At the LAK on r2SCAN geometries level, an O atom (bonded to 3 Ga at 1.87 to 2.07 Å) in Ga₂O₃ (amorphous) (quenched sample no. 4, free of defects) (remark: such values missed their lab check; a learned potential made the glass) shows a ¹⁷O quadrupolar coupling constant C_Q of 5.61 MHz.